{"formula": "Rh2As", "sg": "Fm-3m", "case": "at the r2SCAN equilibrium geometry", "xc": "PBEsol + Boltzmann transport with a constant relaxation time", "remark": "the same calculation in r2SCAN missed its lab check on Hall coefficients for a constant mean free path", "ordinary low-field Hall coefficient RH at 295 K (negative for electrons) [×10⁻¹⁰ m³/C]": 2.22}
{"formula": "OsAl", "sg": "Pm-3m", "case": "Al on Os's site", "xc": "r2SCAN + dilute-defect thermodynamics", "remark": "not checked against measurements", "low-temperature effective formation energy at exact stoichiometry [eV]": 0.96}
{"formula": "conversion of surface-bound cyclo[C(CHC)CHCHCHCHCH] to cyclo[C(CC)CHCHCHCHCH] by O adatoms, with OH* as co-product, on Ru(10-15)", "xc": "harmonic transition-state theory on r2SCAN+rVV10//rev-vdW-DF2", "remark": "the same calculation in rev-vdW-DF2 missed its lab check on barriers", "log10 of the site-normalized forward rate constant in s⁻¹ at unit coverages, 200 °C": -4.3, "log10 of the site-normalized forward rate constant in s⁻¹ at unit coverages, 300 °C": -1.2, "log10 of the site-normalized forward rate constant in s⁻¹ at unit coverages, 400 °C": 1.0, "log10 of the reverse rate constant in s⁻¹ at 300 °C, per site at unit coverages": 1.3}
{"formula": "amorphous mixed oxide of indium, gallium and zinc in the atomic proportions 5:1:3", "case": "O atom (bonded to 1 In and 3 Zn at 1.96 to 2.20 Å), defect-free, melt-quenched sample 4", "xc": "LAK on r2SCAN geometries", "remark": "such values missed their lab check; a learned potential made the glass; the sign means little, as η is near 1", "nuclear quadrupole coupling constant C_Q of ¹⁷O [MHz]": 2.10}
{"formula": "monoclinic hafnium(IV) oxide", "sg": "P2_1/c", "case": "molybdenum interstitial defect (Mo_i), total spin moment of 1 μB in the -3 charge state and 0 μB in the -4 charge state", "xc": "HISS", "remark": "one charge is never the lowest (negative U); the host also self-traps holes; such values missed their lab check", "vertical optical emission energy, defect to valence band, charge -4 before capture [eV]": 5.34}
{"formula": "gallium monoarsenide", "case": "carbon interstitial defect (C_i), charge 0, spin 1, about Cs symmetry, nucleus: As with 1 C at 1.84 Å and 2 Ga at 2.41 Å, 1.84 Å from the atom with the most spin", "xc": "HSE06", "arsenic-75 quadrupolar coupling constant CQ [MHz]": 87.5, "asymmetry parameter of the electric-field-gradient (EFG) tensor": 0.03, "Voronoi spin population of the atom [electrons]": 0.643, "PAW-sphere s spin population of the atom [electrons]": 0.007, "net p-electron spin within the atom's projector augmented-wave sphere [electrons]": 0.300, "d-orbital spin population in the atom's PAW sphere [electrons]": 0.015}
{"formula": "elemental silicon", "case": "cadmium at a substitutional site (Cd_Si), lowest-energy configuration for each charge state", "xc": "DD-r2SCAN", "remark": "the spin is unsure", "charge-state transition level (−/0) referenced to the VBM [eV]": 0.48, "pressure coefficient of the (0/-1) charge transition level with respect to the valence band edge [meV/GPa]": -3, "pressure coefficient of EC − ε(0/-1) [meV/GPa]": -14, "measured": "Si (Fd-3m): defect level above the valence band = 0.55 eV (for Cd, acceptor)"}
{"formula": "B substituting for Si at the (101) twin boundary in C54 TiSi2", "case": "1.24 solute atoms per nm², with a the shortest axis and c the longest", "xc": "r²SCAN", "remark": "not checked against measurements", "segregation energy from the same sort of site in bulk TiSi2 (negative if bound) at the most stable site [eV]": -0.76}
{"formula": "interstitial H in non-crystalline In-Zn oxide of metal ratio In:Zn = 1:2", "case": "total charge 0, r(Zn–H) = 2.16 Å, r(H···O) = 2.24 Å to the nearest O", "xc": "r²SCAN", "remark": "a learned potential made the glass", "H Bader charge [e]": -0.08}
{"formula": "missing O atom with N added, near the boundary of amorphous Al2O3 on amorphous SiO2", "case": "distance from interface 1 into the amorphous Al2O3: 1.2 Å", "xc": "HSE06", "remark": "one site in one model; includes a wider rearrangement of the stack; not checked against measurements", "N binding energy at fixed charge state q = +1 (free-atom reference, positive = bound) [eV]": 4.74}
{"formula": "host Zn-O bond close to the interface of an amorphous HfO2 film on amorphous In3GaZn2O8", "case": "0.9 Å into the amorphous HfO2 from interface 1, total charge 0, reaction: Zn-O + H2 → Zn-H + H-O", "xc": "HSE06 + transition-state theory with a kT/h prefactor", "remark": "one path at one site in one model; the bonds that change differ from those named; not checked against measurements", "log₁₀ of the forward reaction rate (s⁻¹) including zero-point energy at 125 °C": 0.6, "log₁₀ of the forward reaction rate (s⁻¹) including zero-point energy at 400 °C": 5.8, "log10 of the ZPE-corrected reverse rate constant in s⁻¹ at 125 °C": 2.4, "log10 of the ZPE-corrected reverse rate constant in s⁻¹ at 400 °C": 6.9}
{"formula": "third intermediate in the aqueous cleavage of the Si-N bond of SiF3-NH2 (a cluster model of silicon nitride) by HF2⁻", "case": "3 further explicit waters, etchant at 1 mol/L, associative path; at this point: adduct", "xc": "B3LYP-D4/C-PCM", "d(Si–N) for the bond to the leaving group [Å]": 1.940, "length of the new Si-O bond [Å]": 1.836, "angle θ between the newly formed bond and the bond to the leaving group (LG) [degrees]": 88}
{"formula": "gas-phase reaction ZrCl2(OiPr)2 → ZrCl2(OiPr) + OiPr", "xc": "a collision-limit estimate on PBE0-D3(BJ)", "remark": "not checked against measurements", "upper limit of log10 k∞ (k∞ in s⁻¹) at 200 °C": -32.1, "upper limit of log10 k∞ (k∞ in s⁻¹) at 300 °C": -23.0, "upper limit of log10 k∞ (k∞ in s⁻¹) at 400 °C": -16.5}
{"formula": "bare Co(0001)", "case": "reaction Ru(tmm)(CO)3 → Ru(tmm)(CO)2* + CO* (Ru(tmm)(CO)3 = tricarbonyl(trimethylenemethane)ruthenium) at a full inhibitor layer of (dimethylamino)trimethylsilane (bound by SiMe3(NMe2) → SiC5H14N* + ½ H2; 2.0 per nm²), 1.47 nm² cell", "xc": "r2SCAN+rVV10", "remark": "the inhibitors move aside, over an unknown barrier", "Ru–C distance between the reacting atoms in the transition state [Å]": 2.89, "Ru–Co distance between the reacting atoms in the transition state [Å]": 2.73, "C–Co distance between the reacting atoms in the transition state [Å]": 2.77}
{"formula": "tungsten monocarbide", "sg": "P-6m2", "case": "N randomly substituted for C, C-site fraction 6%, overall site fraction 2.9/100, no phonons, direction-averaged", "xc": "PBEsol + Kubo-Greenwood", "remark": "not checked against measurements; the extrapolation to zero broadening is over 20% unsure; the cells have too few levels near the Fermi level for a sure extrapolation; may be somewhat high, as the method gives the perfect crystal a resistivity too", "electrical resistivity in the T → 0 limit [uOhm cm]": 5.6, "residual electrical resistivity normalized by defect concentration [μΩ cm per % of sites]": 1.9}
{"formula": "MgO", "sg": "Fm-3m", "case": "Sn on Mg's site, in its lowest form at each charge", "xc": "r²SCAN", "remark": "not checked against measurements", "isotropic elastic dipole in charge state 0 (positive for lattice expansion) [eV]": 18.1}
{"formula": "H-covered Ge(001)-2×1, strained by −3.0% in its plane", "case": "reaction H* + H* → H2(g) (recombinative desorption; both atoms leave one Ge atom) with both atoms from the first of two neighbouring top atoms that aren't dimerised (GeH-H and GeH-H), 2.41 nm² cell", "xc": "rev-vdW-DF2//r2SCAN+rVV10", "remark": "not checked against measurements; includes a rearrangement after desorption", "E_des of the gaseous product [eV]": -0.25}
{"formula": "clean (001) surface of germanium with 2×1 periodicity", "case": "reaction P (adatom) + Ge (top layer) → P (top layer) + Ge (adatom) (an adatom's exchange into the top layer), 2.56 nm² slab cell", "xc": "transition-state theory on HSE06-D3(BJ)//r2SCAN+rVV10", "remark": "not checked against measurements; its electronic state is in doubt", "log10[k(300 °C)/s⁻¹]": 8.0, "log10[k(400 °C)/s⁻¹]": 8.7, "log10[k(500 °C)/s⁻¹]": 9.2}
{"formula": "reaction CoCp(CO)2* → CoCp(CO)* + CO* on Al/Co-terminated CoAl(110)", "xc": "optB88-vdW//rev-vdW-DF2", "remark": "this method puts whole depositions too far uphill; the program warned about an electronic state", "ΔE_rxn (species adsorbed separately) [eV]": -0.72}
{"formula": "bare Mo(110) slab", "case": "reaction C5H13O2Si* → C3H7* + C2H6O2Si* at a full inhibitor layer of trimethoxy(propyl)silane (bound by Si(nPr)(OMe)3 → SiC5H13O2* + CH2O* + ½ H2; 2.0 per nm²), lateral cell area: 1.54 nm²", "xc": "optB88-vdW//r2SCAN+rVV10", "remark": "r2SCAN+rVV10 missed its lab check on layers' densities and losses; a higher saddle may lie on the way", "kinetic barrier [eV]": 0.97}
{"formula": "bare W(110) slab", "case": "methoxo(methyl)bis(methylcyclopentadienyl)hafnium adsorbed on a full inhibitor layer of butanal (bound by butanal → C4H7O* + ½ H2; 4.0 per nm²), less one molecule per cell,, 1.48 nm² surface unit cell, gas-phase pressure of 10 Pa", "xc": "transition-state theory on r2SCAN+rVV10", "remark": "not checked against measurements; with estimated vibrations", "log₁₀ of the equilibrium fractional surface coverage of the undissociated molecule at 250 °C, reactions excluded": -5.0}
{"formula": "amorphous SiO2 with a methylated surface, used as a model of SiOCH, having 2.8 Si-CH3 and 1.4 OH per square nanometer", "case": "reaction O-[C4H12NSi]* + Ru(dmpd)2 → O-Ru(dmpd)* + [C4H12NSi]dmpd (Ru(dmpd)2 = bis(2,4-dimethylpentadienyl)ruthenium) at a full inhibitor layer of bis(dimethylamino)dimethylsilane (bound by SiMe2(NMe2)2 + H* → SiC4H12N* + C2H7N; 0.7 per nm²), lateral cell area: 1.45 nm²", "xc": "r2SCAN+rVV10", "remark": "not checked against measurements; from a constrained structure, not a true saddle; one patch of a glass that a learned potential made; the slab may have a lower form", "TS energy relative to separated reactants [eV]": 4.02, "reaction barrier from the adsorbed state [eV]": 4.75}
{"formula": "wurtzite-structure Al0.75Sc0.25N with 16.7% of its cation sites occupied by Y", "case": "(0001) epitaxial film, +2% biaxial strain, alloy modeled by one Al28Sc12Y8N48 SQS", "xc": "r2SCAN+rVV10", "remark": "not checked against measurements", "a-axis length [Å]": 3.419, "unit-cell parameter c [Å]": 4.921}
{"formula": "wurtzite CdS", "sg": "P63mc", "case": "interstitial Ti, in the growth that favours it most, with chemical potentials relative to the elements of -1.84 eV for Ti", "xc": "r2SCAN+rVV10 with HSE06 band edges", "remark": "a lower state may be missing; not checked against measurements", "defect formation energy at the valence band maximum (q = +2) [eV]": -0.79, "formation energy (EF = Eg/2) [eV]": 1.44}
{"formula": "bixbyite In2O3", "sg": "Ia-3", "case": "F on O's site next to N on O's site, charge +1, spin 1/2, about C1 symmetry, nucleus: O with 4 In at 2.11 to 2.26 Å, 2.91 Å from the atom with the most spin", "xc": "DD-PBE0 on HSE06 geometries", "isotropic ¹⁷O hyperfine constant A_iso [MHz]": -7.50, "A_dip(¹⁷O) (A∥ = A_iso + 2A_dip) [MHz]": -7.16, "¹⁷O NQCC [MHz]": -2.33, "Voronoi spin population of the atom [electrons]": 0.037}
{"formula": "SiO2 on Si0.75Ge0.25(001) strained to Si", "case": "Si atom (bonded to 4 O at 1.61 to 1.64 Å; 3.3 Å from the defect's centre; 3.0 Å into the amorphous SiO2 from the interface) at interstitial H (charge +1; 4.5 Å into the amorphous SiO2 from the interface) in a stack", "xc": "PBEsol ΔSCF on HSE06 geometries", "remark": "atoms' shifts narrowly missed their lab check; one small model of the interface; the alloy is an ordered stand-in; the frozen core made Si's shifts 12% too large in test molecules", "Si 2p binding energy shift with respect to the same atom without the defect [eV]": 0.59, "initial-state Si 2p binding energy shift relative to the same atom in the defect-free structure [eV]": 0.61, "final-state component of the Si 2p CLS vs. the same atom in the defect-free cell [eV]": -0.02}
{"formula": "hydroxylated monoclinic ZrO2(-111), with 4.5 bridging OH per nm²", "case": "reaction SiMe3(NMe2) → SiMe3* + NMe2* (SiMe3(NMe2) = (dimethylamino)trimethylsilane), 1.33 nm² cell", "xc": "rev-vdW-DF2//r2SCAN+rVV10", "remark": "r2SCAN+rVV10 missed its lab check on barriers; the saddle may be that of another motion", "TS energy relative to separated reactants [eV]": 0.39}
{"formula": "bare CoSi2(111) slab whose topmost trilayer is Si–Co–Si", "case": "C atom (bonded to 2 H, N and C; one of 2 alike) of intact adsorbed HNEt2, adsorbed at an areal density of 0.91/nm²", "xc": "RPBE ΔSCF on r2SCAN+rVV10 geometries", "remark": "its lab check passed, but had no case like this", "C 1s core-electron binding energy (CEBE) from EF on a scale anchored to one measured line [eV]": 285.96}
{"formula": "bilayer of α-In2Se3-type Ga2Se3 (fourfold side down) on α-In2Se3-type Ga2Se3 (fourfold side up) in AcBbA BaAcB stacking", "case": "bottom-up stacking notation, uppercase anions", "xc": "rev-vdW-DF2", "remark": "not checked against measurements", "VB edge position relative to E_vac on the upper side [eV]": -6.174, "conduction-band minimum (CBM) measured from the upper-surface vacuum level [eV]": -5.475}
{"formula": "gas-phase dissociative electron attachment e⁻ + GeH3(iPr) → GeH3⁻ + iPr", "xc": "r2SCAN-D4//ωB97X-D3(BJ)", "remark": "not checked against measurements", "Eth (thermochemical, 0 K) [eV]": 1.14}
{"formula": "reaction Rh(acac)* → Rh* + acac* on Si-terminated MnP-type RhSi(011) (axes b < a < c)", "case": "acac: acetylacetonate", "xc": "r2SCAN+rVV10//rev-vdW-DF2", "remark": "this method puts whole depositions too far uphill", "ΔE_rxn (species adsorbed separately) [eV]": 0.84}
{"formula": "amorphous SiO_x (x = 1.5) in a supercell of composition Si44O66", "case": "reaction Si-Si + H2O → Si-OH + H-Si of one molecule with one Si-Si bond, at one 2.31 Å bond picked as typical, with the attacked Si bonded to 1 O and 3 Si, and the leaving Si to 3 O and 1 Si at angles of 105°, 111° and 116° to the bond, at the transition state", "xc": "r2SCAN+rVV10", "remark": "the glass is a bond-switching model; other bonds change too", "partial-Hessian imaginary frequency (remaining host atoms fixed) [cm⁻¹]": 1167, "separation between the attacked Si and the departing Si [Å]": 2.65, "Si···O separation of the attacked centre and the guest molecule's O [Å]": 1.90, "distance of the transferred hydrogen atom from the molecule's oxygen atom [Å]": 1.32, "distance between the leaving-group silicon and the transferring hydrogen [Å]": 1.74}